Computed values

AlIn<sub>5</sub>P<sub>4</sub>As<sub>2</sub> (No. 156) (+2.4% equibiaxial strain in (0001)) was studied in GGA-PBEsol, where its lowest optical phonon at the zone centre (negative if imaginary) equals 31.94 cm⁻¹.

Ga<sub>5</sub>InAs<sub>6</sub> (No. 157) was studied in GFN1-xTB (tight binding), where its shear modulus (Hill average) equals 27.48 GPa, its Young's modulus (Hill average) equals 71.40 GPa, its elastic constant C11 equals 99.26 GPa, its elastic constant C12 equals 43.33 GPa, its elastic constant C13 equals 31.62 GPa and its elastic constant C33 equals 121.8 GPa.

GaInPSb (No. 17) was studied in GGA-PBEsol, where its energy of formation equals -0.12 eV/atom.

Within GGA-PBEsol, Mg5ZnO6 (P-3m1) (remark: without LO-TO splitting) is found to have a top optical phonon of 671 cm-1.

Within CAM-B3LYP+SOC, AlCuSTe (No. 9) (+3% equibiaxial strain in (001)) is found to have a calculated band gap of 5.02 eV.

Within M05, LaK<sub>2</sub>RbCl<sub>6</sub> (No. 146) is found to have a calculated band gap of 7.22 eV.

Ni<sub>2</sub>Si<sub>3</sub> (No. 194) was studied in r²SCAN, where its bulk modulus equals 172 GPa.

Within r²SCAN, Al2GaB2P5 (Cm) is found to have a volume of 16.6 Å³/atom.

Within SevenNet-0 (machine-learned potential), AlCuCo (No. 129) is found to have a bulk modulus of 134 GPa.

TaNi (No. 129) was studied in LDA, where its lowest optical phonon at the zone centre (negative if imaginary) equals 140.3 cm⁻¹.

Within HSE06, InAuPt (No. 74) (remark: without LO-TO splitting) is found to have a top optical phonon of 196 cm-1.

Within MACE-MPA-0 (machine-learned potential), Al<sub>3</sub>CuCa<sub>2</sub> (No. 166) is found to have a shear modulus (Hill average) of 40.72 GPa, a Young's modulus (Hill average) of 99.74 GPa, an elastic constant C11 of 116.0 GPa, an elastic constant C12 of 33.13 GPa, an elastic constant C13 of 31.09 GPa and an elastic constant C33 of 120.4 GPa.